Calculated properties

1. clean (110) facet of Cu, reaction MoO2Cl2 → MoO2Cl* + Cl* at a full inhibitor layer of (dimethylamino)trimethylsilane (bound by SiMe3(NMe2) → SiC5H14N* + ½ H2; 1.9 per nm²), at a gas pressure of 10 Pa, in a 1.08 nm² simulation cell: transition-state theory on rev-vdW-DF2//r²SCAN+rVV10 (remark: not checked against measurements; from a constrained structure, not a true saddle; the top may be a constrained point on the way into the layer; with estimated vibrations) Arrhenius activation energy of the surface reaction starting from the adsorbed state at 400 °C 1.54 eV, log10 of the rate constant from the adsorbed state in s⁻¹ at 400 °C 2.0, log10(k_rev/s⁻¹) at 400 °C 1.2, log10 of forward reaction events per site per second at 400 °C, disregarding the reverse reaction -2.0
2. clean (0001) facet of Co, reaction [C4H9O3P]H* + Hf(NMe2)4 → [C4H9O3P]Hf(NMe2)3* + HNMe2 (Hf(NMe2)4 = tetrakis(dimethylamido)hafnium) at a full inhibitor layer of butylphosphonic acid (bound by BuPO3H2 → PC4H10O3* + ½ H2; 5.4 per nm²), at a gas pressure of 10 Pa, in a 1.47 nm² simulation cell: transition-state theory on rev-vdW-DF2//r²SCAN+rVV10 (remark: not checked against measurements; a structure isn't fully relaxed; from a constrained structure, not a true saddle; with estimated vibrations) Arrhenius activation energy of the surface reaction starting from the adsorbed state at 250 °C 4.84 eV, log10 of the rate constant from the adsorbed state in s⁻¹ at 250 °C -36.7, log10 of the probability of reaction per gas-surface collision at 250 °C -52.0
3. monoclinic HfO2(001) (aminated, bridging NH2: 3.8 nm⁻², bridging OH: 3.8 nm⁻²), reaction C6H6N* + H* → aniline at a full inhibitor layer of aniline (bound by aniline + NH2* → C6H6N* + NH3; 3.8 per nm²), surface cell area 1.06 nm²: HSE06-D3(BJ)//r²SCAN+rVV10 (remark: r2SCAN+rVV10 missed its lab check on layers' densities and losses; the slab has a lower form) energy barrier to reaction 0.90 eV, reaction energy excluding product desorption 0.10 eV, ΔE_rxn (separated products) 1.88 eV, energy required to desorb the gaseous product 1.78 eV
4. OCH3-functionalized α-cristobalite SiO2(101) (4.9 groups nm⁻²), reaction OMe* + HfCl4 → Cl* + HfCl3(OMe), surface cell area 1.63 nm²: r²SCAN+rVV10 (remark: not checked against measurements) reaction energy from the separated reactants to the adsorbed products 0.08 eV, ΔE, separated reactants → separated products 0.38 eV, energy required to desorb the gaseous product 0.30 eV
5. bare TiN(100), reaction [C6H6N]* + SiH3(NSi2H6) → NSi2H6* + [C6H6N]SiH3* at a full inhibitor layer of aniline (bound by aniline → C6H6N* + ½ H2; 4.5 per nm²), less one molecule per cell,, 1.78 nm² cell, gas at 10 Pa: transition-state theory on r²SCAN+rVV10 (remark: not checked against measurements; an unconfirmed saddle; the product can fall back, so it assumes a further step that takes 1 s; with estimated vibrations) log10(net TOF / s⁻¹) at 150 °C, without competing reactions -14.0, log10(net TOF / s⁻¹) at 250 °C, without competing reactions -14.3, log10(net TOF / s⁻¹) at 350 °C, without competing reactions -14.6
6. clean (110) facet of W, bis(tert-butylimido)bis(dimethylamido)molybdenum adsorbed on a full inhibitor layer of aniline (bound by aniline → C6H6N* + ½ H2; 2.7 per nm²), surface cell area 1.48 nm²: rev-vdW-DF2//r²SCAN+rVV10 (remark: not checked against measurements) molecular adsorption energy (negative if bound) -0.91 eV
7. Mo native oxide, modeled as a-MoO3 with 4.1 OH/nm², reaction O-H* + Ru(EtCp)2 → O-Ru(EtCp)* + EtCpH (Ru(EtCp)2 = bis(ethylcyclopentadienyl)ruthenium) at a full inhibitor layer of ethanol (bound by EtOH + OH* → C2H5O* + H2O; 3.4 per nm²), less one molecule per cell,, at a gas pressure of 10 Pa, in a 1.46 nm² simulation cell: transition-state theory on r²SCAN+rVV10 (remark: not checked against measurements; a structure isn't fully relaxed; from a constrained structure, not a true saddle; one patch of a glass that a learned potential made; the adsorbed precursor is ionized, so this holds only at about one per cell; with estimated vibrations) log10(net TOF / s⁻¹) at 150 °C, without competing reactions -7.9, log10(net TOF / s⁻¹) at 250 °C, without competing reactions -6.5, log10(net TOF / s⁻¹) at 350 °C, without competing reactions -5.6
8. OH-terminated wz-CoO(0001), 5.7 bridge-bonded OH per nm², a model for cobalt's native oxide, reaction O-H* + Mo(NtBu)2(NMe2)2 → O-Mo(NtBu)(NHtBu)(NMe2)2* (Mo(NtBu)2(NMe2)2 = bis(tert-butylimido)bis(dimethylamido)molybdenum), at a gas pressure of 10 Pa, in a 1.40 nm² simulation cell: transition-state theory on optB88-vdW//r²SCAN+rVV10 (remark: r2SCAN+rVV10 missed its lab check on sticking probabilities; this method nearly closes the oxide's gap; with estimated vibrations) log10 of the rate constant from the adsorbed state in s⁻¹ at 250 °C 10.1
9. clean (110) facet of Mo, reaction [C8H17O3P]H* + MoO2Cl2 → [C8H17O3P]MoOCl2(OH)* at a full inhibitor layer of octylphosphonic acid (bound by OctPO3H2 → PC8H18O3* + ½ H2; 5.9 per nm²), less one molecule per cell,, surface cell area 1.54 nm²: optB88-vdW//r²SCAN+rVV10 (remark: not checked against measurements; an unconfirmed saddle; other bonds change too; the reference layer relaxed to a lower form) transition-state energy referenced to the reactants at infinite separation 0.13 eV, activation barrier from the adsorbed state 1.11 eV
10. β-Si3N4(0001) with 6.0 OH and 6.0 NH per nm², carrying the product of Mo(cht)(CO)3 → Mo(cht)(CO)2* + CO, reaction Mo(cht)(CO)2* + H2 → Mo(cht)(CO)2(H2) (which leaves the surface), surface cell area 1.50 nm²: r²SCAN+rVV10 (remark: the precursor's own reaction is doubtful; the slab has a lower form) q_Bader of the reacting O atom at the transition state -1.49 e, q_Bader of the reacting Mo atom at the transition state 1.39 e
11. clean (111) facet of Pt, reaction MoCl5 → MoCl4* + Cl* at a full inhibitor layer of butanethiol (bound by BuSH → C4H9S* + ½ H2; 5.4 per nm²), surface cell area 1.67 nm²: r²SCAN+rVV10 (remark: not checked against measurements; an unconfirmed saddle; includes a rearrangement of the surface; the inhibitors move aside, over an unknown barrier) transition-state energy referenced to the reactants at infinite separation 0.60 eV, inhibitor-induced shift in transition-state energy (inhibited minus uninhibited surface, each at its best site) 3.71 eV
12. amorphous Al2O3 with 7.2 F per nm², methoxo(methyl)bis(methylcyclopentadienyl)hafnium adsorbed, 2.22 nm² cell, gas at 10 Pa: transition-state theory on rev-vdW-DF2//r²SCAN+rVV10 (remark: not checked against measurements; one patch of a glass that a learned potential made; the slab has a lower form) log₁₀ of the equilibrium fractional surface coverage of the undissociated molecule at 250 °C, reactions excluded 0.0
13. bare WC(0001), ending in W, bis(cyclopentadienyl)ruthenium adsorbed, 0.88 nm² cell: optB88-vdW//r²SCAN+rVV10 (remark: not checked against measurements; a lower, reacted state exists; the adsorbed molecule has a nearly broken bond) molecular adsorption energy (negative if bound) -1.87 eV
14. Si(110), with one H on each top Si atom, reaction Si-H* + Si3H8 → Si-SiH3* + SiH3(SiH3), 1.25 nm² cell: rev-vdW-DF2//r²SCAN+rVV10 (remark: r2SCAN+rVV10 missed its lab check on barriers) activation barrier from the adsorbed state 2.33 eV, transition-state energy referenced to the reactants at infinite separation 1.97 eV
15. NiAl(110) (clean surface), reaction [C4H9S]* + MoO2Cl2 → Cl* + [C4H9S]MoO2Cl at a full inhibitor layer of butanethiol (bound by BuSH → C4H9S* + ½ H2; 6.5 per nm²), less one molecule per cell,, at a gas pressure of 10 Pa, in a 0.92 nm² simulation cell: transition-state theory on r²SCAN+rVV10 (remark: not checked against measurements; from a constrained structure, not a true saddle; the adsorbed precursor is ionized, so this holds only at about one per cell; the products lie above the transition state; the reference layer relaxed to a lower form; the top may be a constrained point on the way into the layer; with estimated vibrations) log10(net TOF / s⁻¹) at 250 °C, without competing reactions 3.5, log10(net TOF / s⁻¹) at 400 °C, without competing reactions 3.6, log10(net TOF / s⁻¹) at 550 °C, without competing reactions 3.1
16. bare Ru(0001), reaction C8H17S* + H2O → OctSH + OH* at a full inhibitor layer of 1-octanethiol (bound by OctSH → C8H17S* + ½ H2; 5.7 per nm²), 1.57 nm² cell, gas at 10 Pa: transition-state theory on optB88-vdW//r²SCAN+rVV10 (remark: r2SCAN+rVV10 missed its lab check on layers' densities and losses) Arrhenius activation energy of the surface reaction starting from the adsorbed state at 250 °C 1.70 eV, log10 of the rate constant from the adsorbed state in s⁻¹ at 250 °C -4.1, log10(k_rev/s⁻¹) at 250 °C 12.6, Arrhenius-form activation energy for release of the gaseous product from the surface at 250 °C 1.33 eV, log10 k in s⁻¹ for the product desorption step at 250 °C 7.4, log10 of the probability of reaction per gas-surface collision at 250 °C -23.5